crystal, space group, system, functional, remark, isotropic ⁸⁹Y hyperfine coupling a [MHz], axial ⁸⁹Y hyperfine coupling b (A∥ = a + 2b) [MHz]
cubic Y2O3, "Ia-3, no. 206", "(F_O–Zr_Y) defect complex, charge -1, spin 1/2, on the Y site with 6 O at a mean 2.28 Å, about C1 symmetry, nucleus: Y with 5 O at 2.22 to 2.35 Å and 1 F at 2.31 Å, with the most spin", r2SCAN on HSE06 geometries, "hardly checked against measurements for such a metal; the orbital term is left out, and may be large; the isotropic part lacks core polarization", -49.9, -2.92